Simulation summary

Formula; Space group; Functional; Magnetic moment [μB per atom]
Zn3CuTa2; P63/mmc; r2SCAN meta-GGA; 0.08
FeLi3O4; P2/c; r²SCAN+U; 0.00
RhTa2Ti3; Cmmm; r2SCAN meta-GGA; 0.00
V2CrNi; P4/mmm; r2SCAN meta-GGA; 0.41
CrAgI4; C2/m; r²SCAN+U+rVV10; 0.50
Ni2K2RbF7; I4/mmm; r²SCAN+U; 0.00
Al3Ce2Ge4; Cmce; r2SCAN meta-GGA; 0.24
BiAlLa6; P4/mmm; r2SCAN meta-GGA; 0.03
CrTiB4; Immm; r2SCAN meta-GGA; 0.31
PdFr2P; Amm2; r²SCAN+rVV10; 0.00
MnTcCeSi2; I-4m2; r2SCAN meta-GGA; 0.73
OsZnCa2O6; P21/c; r2SCAN meta-GGA; 0.20
Fe7Pb7F34; P-1; r²SCAN+U; 0.12
Au2TiZr5; P-4m2; r2SCAN meta-GGA; 0.00
Ga4PdRhEu2; Amm2; r2SCAN meta-GGA; 1.75
PuBeCsS3; P21/m; r²SCAN+rVV10; 0.83
Cs2Np2O7; C2/m; r²SCAN+U; 0.00
Mn5CsSe8; C2/m; r2SCAN meta-GGA; 1.43
Cu5SbCl12; C2/m; r²SCAN+rVV10; 0.00
CoSr2RbO4; Cmcm; r²SCAN+U; 0.00
PuPa2Na3Te6; C2/m; r²SCAN+rVV10; 0.00
Nb2FeO6; P42/mnm; r²SCAN+U; 0.00
TcKH2F8; P-1; r²SCAN+rVV10; 0.17
Zn4PdZr5; P4/mmm; r2SCAN meta-GGA; 0.08
PaRb2O4; I4/mmm; r2SCAN meta-GGA; 0.14
ReMnMg2N4; I-42m; r2SCAN meta-GGA; 0.50
Li2UO3; Cmmm; r²SCAN+U; 0.00
Na2CuPt2O6; C2/m; r2SCAN meta-GGA; 0.00
CeAgTl2Cl6; P21/c; r²SCAN+U; 0.10
Cr6CN3; P1; r2SCAN meta-GGA; 0.00
Pb2PtNpO6; C2/m; r2SCAN meta-GGA; 0.00
Ca5As3O14; P63/m; r2SCAN meta-GGA; 0.05